{"formula": "Ti4TaPt5", "sg": "P4/mmm", "xc": "DFT-r2SCAN", "mean Ti Bader volume [Å3]": 9.8, "mean Ta Bader volume [Å3]": 13.4, "mean Pt Bader volume [Å3]": 20.5}
{"formula": "SrYbCd2Bi4", "sg": "I4mm, no. 107", "xc": "r2SCAN+rVV10", "mean Sr Bader volume [Å3]": 20.6, "mean Yb Bader volume [Å3]": 18.6, "mean Cd Bader volume [Å3]": 23.6, "mean Bi Bader volume [Å3]": 37.1}
{"formula": "CsTl3Br8", "sg": "P-3m1", "xc": "r2SCAN + spin-orbit coupling", "hole-band spin splitting [meV]": 0.00, "valence-band spin-splitting constant [eV Å]": 0.00, "spin-orbit-induced spin splitting in the conduction band [meV]": 0.00, "conduction-band spin-splitting constant α [eV Å]": 0.00}
{"formula": "YNi4ZnGa2", "sg": "R-3m", "xc": "DFT-r2SCAN", "PDOS(E_F) of yttrium 4d orbitals per eV per atom of Y": 0.85, "PDOS(E_F) of nickel 3d orbitals per eV per atom of Ni": 0.49, "PDOS(E_F) of zinc 3d orbitals per eV per atom of Zn": 0.014, "PDOS(E_F) of gallium 4s orbitals per eV per atom of Ga": 0.044, "PDOS(E_F) of gallium 4p orbitals per eV per atom of Ga": 0.39}
{"formula": "RuIrTe4", "sg": "P2/m, no. 10", "xc": "DFT-r2SCAN", "reflectance (λ = 450 nm) [%]": 48, "reflectance (λ = 550 nm) [%]": 47, "reflectance (λ = 633 nm) [%]": 46, "reflectance (λ = 650 nm) [%]": 45}
{"formula": "Ca7Ga3N2", "sg": "Cmmm, no. 65", "xc": "DFT-r2SCAN", "plasma frequency [eV]": 2.99, "root-mean-square Fermi velocity [×10⁵ m/s]": 4.18, "ρ_0 × λ [×10⁻¹⁶ Ω m²]": 23.9, "minimum plasma energy ħω_p [eV]": 2.22, "largest intraband plasma frequency [eV]": 3.42, "resistivity–mean free path product along the best axis [×10⁻¹⁶ Ω m²]": 18.7}
{"formula": "SmCuIn", "sg": "P-62m, no. 189", "xc": "DFT-r2SCAN", "mean imaginary part of the interband dielectric function from 800 to 2500 nm": 32}
{"formula": "NaCo(SO4)2", "sg": "C2/m, no. 12", "xc": "r2SCAN+U", "energy above hull (E_hull) [meV per atom]": 13, "mass per unit volume [g/cc]": 3.14}
{"formula": "BaRhPF", "sg": "P4/nmm, no. 129", "xc": "DFT-r2SCAN", "per-atom electron population of the occupied F(2p) states": 5.6, "mean energy of the filled fluorine 2p states measured from the Fermi level [eV]": -6.47}
{"formula": "YAuAl", "sg": "P-6m2, no. 187", "xc": "DFT-r2SCAN", "ε″ (interband, 0.5 eV)": 38, "ε″ (interband, 0.75 eV)": 56, "ε″ (interband, 1 eV)": 46, "ε″ (interband, 1.25 eV)": 18, "ε″ (interband, 1.5 eV)": 14, "ε″ (interband, 2 eV)": 15}
{"formula": "Mg3Nb2O8", "sg": "C2/m, no. 12", "xc": "r2SCAN shifted to the HSE06 gap", "refractive index at 589 nm for light polarized at 53° to a": 1.92, "n(589 nm) at 32° from c": 1.95, "refractive index n along [010] at λ = 589 nm": 1.96}
{"formula": "Ti3VZn2", "sg": "P4/mmm", "xc": "DFT-r2SCAN", "PDOS(E_F) of titanium 3d orbitals per eV per atom of Ti": 0.77, "PDOS(E_F) of vanadium 3d orbitals per eV per atom of V": 0.59, "PDOS(E_F) of zinc 3d orbitals per eV per atom of Zn": 0.011}
{"formula": "CdSbO2F", "sg": "P2_1/m, no. 11", "xc": "r2SCAN+rVV10", "distance between the nearest antimony and oxygen atoms [angstrom]": 1.96, "distance between the nearest cadmium and fluorine atoms [angstrom]": 2.15}
{"formula": "La2Mg3Rh2", "sg": "C2/m, no. 12", "xc": "DFT-r2SCAN", "DOS at E_F [per eV per atom]": 0.49}
{"formula": "Sr2Ag3Au", "sg": "Fmmm, no. 69", "xc": "DFT-r2SCAN", "real part ε_1 of the complex permittivity for 633 nm light": -6.6, "imaginary part of the dielectric function at 633 nm": 12}
{"formula": "VRhPt2", "sg": "P4/mmm, no. 123", "xc": "DFT-r2SCAN", "incompressibility [GPa]": 255}